Computed values

| Formula | Space group | Case | Method | Remark | Result | experiment |
|---|---|---|---|---|---|---|
| Al-substituted m-phase Hf0.5Zr0.5O2 (P21/c) with an Al cation fraction of 12.5% and a compensating O-vacancy fraction of 3.12% | - | zero external stress, random alloy modelled by one Hf14Zr14Al4O62 SQS | r²SCAN+rVV10 | - | ECN(O) 3.3; average first-shell bond length of O 2.090 Å | - |
| pristine CoO(100) surface | - | reaction Co(acac)* + Hacac(g) → Co(acac)2* + H* (on O) at a top Co atom (originally bonded to 5 O), 1.42 nm² surface cell | RPBE//r²SCAN+rVV10 | not checked against measurements | reaction energy ΔE for taking up the ligand 0.22 eV | - |
| SiO2 (amorphous, dried, strained and exposed Si, free OH: 1.4/nm²) | - | C atom (bonded to H and 2 O) of intact adsorbed HCOOH, adsorbed at a surface density of 0.69 × 10¹⁴ per cm² | r²SCAN ΔSCF on r²SCAN+rVV10 geometries | not checked against measurements; one small patch, and a learned potential made the glass; the surface is metastable, as it has a lower form; at best metastable, as a reacted form is lower; less sure, as electrons probably drifted into a level that the hole pulls down | C 1s XPS peak shift on the binding-energy scale (zero at C bonded to H and 2 O in gas-phase HCOOH) 0.84 eV; final-state (screening) part of the C 1s shift (relative to C bonded to H and 2 O in gaseous HCOOH) -2.08 eV | - |
| amorphous In-Ga-O with In:Ga = 1:1 | - | Ga atom (bonded to 5 O; 2.49 Å from the defect) at interstitial H (charge +1; as a hydroxyl; nearest metals Ga at 2.3 Å, Ga at 2.3 Å, Ga at 2.5 Å, Ga at 2.9 Å and In at 3.2 Å) | HSE06 on r²SCAN geometries | such values missed their lab check; a learned potential made the glass | ⁷¹Ga C_Q 19.9 MHz | - |
| the gas-phase dissociative electron attachment e⁻ + AlH3(OMe2) → AlH2(OMe2) + H⁻ | - | - | CCSD(T)//ωB97X-D3(BJ) | not checked against measurements | thermodynamic energy threshold E_thr at 0 K 3.02 eV | - |
| single gas-phase pair of neutral O and Cs atoms | - | lowest electronic state found, head-on collision, vs. center-of-mass energy | scalar-relativistic Hartree-Fock | not checked against measurements | minimum approach distance at an energy of 1 eV 1.809 Å; minimum approach distance at an energy of 3 eV 1.644 Å; minimum approach distance at an energy of 10 eV 1.397 Å; minimum approach distance at an energy of 30 eV 1.180 Å; minimum approach distance at an energy of 100 eV 0.942 Å; minimum approach distance at an energy of 300 eV 0.707 Å | - |
| Cu | Fm-3m | (223) surface, unreconstructed, vicinal to (111) | PBEsol | not checked against measurements | surface energy γ 1.77 J m⁻² | Cu (Fm-3m): mean surface energy = 1.72 J/m² (solid at melting point) |
| gas-phase reaction MoOBr4 → MoOBr3 + Br | - | - | PBE0-D3(BJ) | - | bond-breaking enthalpy at 298 K 133.9 kJ mol⁻¹; entropy change of the reaction at 298 K and 1 bar 155 J/(mol K) | - |
| reaction CH3* → CH2* + H* on Al-terminated RuAl(100) precovered with 7.4 CH3 per nm² | - | surface cell area 1.07 nm² | optB88-vdW//rev-vdW-DF2 | the same calculation in rev-vdW-DF2 missed its lab check on clean surfaces' barriers; the layer rearranges into a higher form than its reference, and a lower one may exist | forward barrier Ea,fwd, referenced to the adsorbed reactant 1.61 eV | - |
| decomposition of adsorbed CHCHC to adsorbed CHC and adsorbed CH on Co/Si-terminated CoSi(100) | - | - | optB88-vdW//rev-vdW-DF2 | not checked against measurements | ΔE of reaction with adsorbates at infinite separation 0.71 eV | - |
| CaF2 | Fm-3m | fluorite-type structure, in tension along [111], other stresses relaxed | RPBE | not checked against measurements; in r2SCAN an instability sets in before the peak | engineering tensile strain at peak stress 11.5 % | - |
| dissociative electron attachment to gas-phase ReO yielding O⁻ and Re | - | - | PBE0-D3(BJ)//ωB97X-D3(BJ) | not checked against measurements; a ground state's spin is unsure; lacks the spin-orbit correction | thermodynamic energy threshold E_thr at 0 K 3.60 eV | - |
| gaseous InMe(NEtMe)⁺ | - | singlet, cation of: (ethylmethylamido)(methyl)indium | ωB97X-D3(BJ) | - | charge on the In atom from Hirshfeld population analysis (HPA) 0.85 e; Hirshfeld charge of the methyl ligand 0.04 e; Hirshfeld group charge of the methylethylamido (NMeEt) ligand 0.11 e | - |
| Rh(111) + 9.1 F nm⁻² (terrace) | - | etch step *RhF2 + *F → RhF3(g) (the Rh is an adatom, and takes F from the terrace), 0.99 nm² surface cell | rev-vdW-DF2//r²SCAN+rVV10 | not checked against measurements; a higher saddle may lie on the way; its electronic state is in doubt; r2SCAN+rVV10's magnetism here may be an artefact; the open-shell product is less sure | overall barrier height with desorption, max(Ej − Ei) for state j after state i 2.14 eV | - |
| pristine TiN(100) | - | reaction MoCl5 → MoCl4* + Cl* at a full inhibitor layer of hexafluoroacetylacetone (enol) (bound by Hhfac → C5HO2F6* + ½ H2; 2.8 per nm²), cell footprint 1.78 nm², gas pressure set to 10 Pa | transition-state theory on rev-vdW-DF2//r²SCAN+rVV10 | not checked against measurements; a product has no bond to the surface, and might desorb; an unconfirmed saddle; other bonds change too; with estimated vibrations | lg(k_rev/s⁻¹), T = 400 °C 1.4 | - |
| Al(CH3CH(CH2)CH3)3Cl adsorbate on the (110) face of RhAl terminated by aluminum and rhodium | - | - | rev-vdW-DF2 | - | Bader charge on the adsorbate (net) -0.60 e; adsorption-induced work function shift Δφ for a surface area of 1.77 nm² per adsorbate -0.35 eV; ω_max of the adsorbate (harmonic) 3009 cm⁻¹ | - |
| 3C-SiC | F-43m | Zn on C's site, charge +1, 3 unpaired electrons, no free-carrier scattering | HSE06 (partly with r²SCAN force constants) + T-matrix and Boltzmann transport | the same calculation in r2SCAN missed its lab check on dopants that give free carriers; the defect's scattering is probably a little low; leaves out scattering by the defect's spin or reorientation; may not be converged in the phonon mesh; from a small supercell, whose images affect the defect strongly | lattice thermal conductivity (LTC) with 1 × 10^17 defects/cm^3 at T = 300 K 537 W/m·K; lattice thermal conductivity κL (300 K, 1e18 defects/cm³) 511 W/m·K; κph (T = 300 K, n_def = 1 × 10¹⁹ cm⁻³) 408 W/m·K; lattice thermal conductivity κL (300 K, 1e20 defects/cm³) 214 W/m·K | - |
| Ru(0001) (clean surface) | - | surface Ru atom (bonded to H and 9 Ru, and to S of the adsorbate; 0.1 Å above the adsorbate-free surface's top heavy atom) beside the adsorbed product of the step EtSH → SEt* + H* (EtSH dissociates at a bond to H), adsorbed at a surface density of 0.99 × 10¹⁴ per cm² | r²SCAN+rVV10 | the product may have lower forms | bond length d(Ru-H) 1.82 Å; lower end of the Ru–Ru bond-length range 2.63 Å; longest Ru-Ru bond distance 2.79 Å; surface–adsorbate Ru–S bond length 2.29 Å | - |
| ZrO2 | Pca21 | Re on Zr's site | HSE06 | a further charge may be stable | highest stable defect charge state 3 e; lowest stable charge state -3 e | - |
| amorphous Ga-Zn-O with Ga:Zn = 1:1 | - | O atom (bonded to 2 Ga and 1 Zn at 1.84 to 2.00 Å), no defects, quench #1 | r²SCAN | such values missed their lab check; a learned potential made the glass | C_Q (e²qQ/h) of ¹⁷O 5.74 MHz; EFG tensor asymmetry 0.12 | - |
| gaseous AlH(SH)⁻ | - | singlet, anion of: hydrido(sulfanyl)aluminium | ωB97X-D3(BJ) | - | charge on the Al atom from Hirshfeld population analysis (HPA) -0.31 e; net Hirshfeld charge on the single-atom hydrogen ligand of the central aluminum -0.27 e; net Hirshfeld charge on the hydrosulfide ligand -0.42 e | - |
| O vacancy near the SiO2/Si0.75Ge0.25(110) interface, with Si0.75Ge0.25 strained to Si | - | 2-coordinate site (bonded to Si) in a-SiO2, 5.5 Å away from interface 2, electron chemical potential at the Si0.75Ge0.25 VBM, O2 molecules as reservoir | HISS | one site in one model; not converged with the cell's size; not checked against measurements | E_f (q = +2) 8.34 eV | - |
| pristine NiAl(110) | - | I atom (bonded to 2 Ni and Al of the surface; one of 3 alike) of reacted SiI4 (split into Si (on Al and Ni) and 4 × I (on Al and Ni)), adsorbed at a surface density of 1.08 × 10¹⁴ per cm² | r²SCAN+rVV10 | other products may be lower | I–Ni bond length to the surface 2.66 Å; I–Al bond length to the surface 2.81 Å; perpendicular height above the outermost heavy atom of the adsorbate-free substrate 2.1 Å | - |
| amorphous In-Zn-O with In:Zn = 2:1 | - | O atom (bonded to 3 In and 1 Zn; 3.98 Å from the defect) at interstitial H (charge -1; as a hydroxyl; nearest metals Zn at 2.2 Å, In at 2.6 Å, Zn at 2.9 Å, In at 3.1 Å and In at 3.1 Å) | HSE06 on r²SCAN geometries | such values missed their lab check; a learned potential made the glass; the structure isn't a minimum in HSE06; it may ionize in a larger cell; metals trap two of the electrons, and in HSE06 such forms are almost never as stable as charge +1; includes a lasting rearrangement of the glass; the sign means little, as η is near 1 | C_Q (e²qQ/h) of ¹⁷O 2.79 MHz | - |
| Cu2O(100) with 5.6×10¹⁴ cm⁻² bridging OH (copper native oxide model) | - | reaction C2H5O* + H2 → EtOH + H* at a full inhibitor layer of ethanol (bound by EtOH + OH* → C2H5O* + H2O; 5.6 per nm²), 1.43 nm² supercell | HSE06-D3(BJ)//r²SCAN+rVV10 | r2SCAN+rVV10 missed its lab check on layers' densities and losses; the gaseous product is hardly bound there | final-state energy with products adsorbed, relative to reactants at infinite separation 0.63 eV | - |
| gas-phase dissociative electron attachment e⁻ + Si(OH)2(OMe)2 → Si(OH)2(OMe)⁻ + OCH3 | - | - | r²SCAN-D4//ωB97X-D3(BJ) | not checked against measurements | thermodynamic energy threshold E_thr at 0 K 3.79 eV | - |
| β-Si3N4(0001) with a mixed termination of 6.0 NH2 nm⁻² and 6.0 NH nm⁻² | - | etch step (*N)2(*NH)HfF + HF(g) + H2O(g) → (*N)2HfF2···*NH2 + H2O(g) (HF adding across the Hf-N back bond (to *NH), with H2O as the proton's relay; Hf in place of the reacting Si atom; the site also has a dative bond to *NH), 1.50 nm² surface cell | r²SCAN+rVV10 | - | length of the newly formed Hf–F bond in the product 2.00 Å; length of the newly formed N–H bond in the product 1.03 Å | - |
| reaction SiH2OC(CH3)(CHC(CH3)(O))* → SiHOC(CH3)(CHC(CH3)(O))* + H* on Sc/Si-terminated ScSi(010) (axes c < a < b) | - | - | harmonic transition-state theory on r²SCAN+rVV10//rev-vdW-DF2 | the same calculation in rev-vdW-DF2 missed its lab check on barriers; the program warned about an electronic state; the barrier may be too low, as DFT didn't follow the whole path | base-10 logarithm of the forward reaction rate constant in s⁻¹ at 200 °C 8.7; base-10 logarithm of the forward reaction rate constant in s⁻¹ at 300 °C 9.4; base-10 logarithm of the forward reaction rate constant in s⁻¹ at 400 °C 9.9; log10 of the reverse reaction rate per site in s⁻¹ at unit coverages and 300 °C 6.5 | - |
| interstitial oxygen in amorphous indium zinc oxide (In:Zn = 1:1) | - | local structure when q = 0: peroxide unit, O–Zn/O–In = 1.96/2.13 Å for one O and 1.92/2.35 Å for the other | r²SCAN | a learned potential made the glass; not checked against measurements, and a related check on crystals missed; one site in one model | transition level (0/2-) above Ev 0.17 eV | - |
| the Zr adatom on Si-terminated CrB-type ZrSi(010) | - | ideal cut, lowest-energy termination | r²SCAN | not checked against measurements; uses lower magnetic states in which it wasn't relaxed | Vineyard hopping prefactor ν, [001] direction 0.25 THz; absolute value of the imaginary vibrational frequency at the transition state, along [001] 1.2 THz | - |
| amorphous In-Ga-Zn oxide (In:Ga:Zn = 2:2:1) | - | Ga atom (bonded to 4 O; 3.64 Å from the defect) at interstitial H (charge -1; as a hydroxyl; nearest metals Ga at 2.6 Å, In at 2.6 Å, Ga at 2.6 Å, In at 2.7 Å and Ga at 3.1 Å) | r²SCAN | not checked against measurements; a learned potential made the glass; it may ionize in a larger cell; metals trap two of the electrons, and in HSE06 such forms are almost never as stable as charge +1; without the cell's charged background, about 0.2 eV higher per unit of positive charge; with the core hole its sign may differ | initial-state gallium 1s core-electron binding energy minus its mean value in the film without defects 0.18 eV; Ga 1s binding energy shift in the initial-state approximation, relative to the same atom without the defect 0.05 eV | - |
| amorphous InGaZnO_x (In/Ga/Zn molar ratio 1/1/2) | - | In atom (neighbours O at 2.07, 2.12, 2.16, 2.26 and 2.40 Å; nearest metal Ga at 2.85 Å; 2.25 Å from the defect) at an O vacancy (charge +1; the missing O was bonded to 1 In and 2 Ga; nearest metals Ga at 1.8 Å, In at 2.3 Å, Ga at 3.0 Å, Zn at 3.1 Å and Ga at 3.4 Å) | r²SCAN | not checked against measurements; a learned potential made the glass; it may ionize in a larger cell; this method's Ga and In couplings were 30 to 70% too small in two measured radicals; the isotropic part lacks core polarization; this form is never the stable one in HSE06 | isotropic hyperfine constant A_iso of ¹¹⁵In 1051 MHz; ¹¹⁵In A-tensor principal value (smallest by absolute value) 1017 MHz; middle eigenvalue of the In-115 hyperfine matrix (ordered by magnitude) 1021 MHz; principal value of A(¹¹⁵In) with the largest magnitude 1115 MHz | - |